Simulation summary

(100) Ag₂LaSi₂ surface (I4/mmm, No. 139), 8.5 Å slab by SCAN+rVV10 → work function 3.90 eV